{"compound": "MgSiF6", "space_group": "R-3, #148", "method": "r2SCAN", "magnesium phonon band centre [cm-1]": 342, "silicon phonon band centre [cm-1]": 574, "fluorine phonon band centre [cm-1]": 369}
{"compound": "Ca2SnS4", "space_group": "Cmmm, #65", "method": "r2SCAN+rVV10", "calcium phonon band centre [cm-1]": 188, "tin phonon band centre [cm-1]": 131, "sulfur phonon band centre [cm-1]": 230}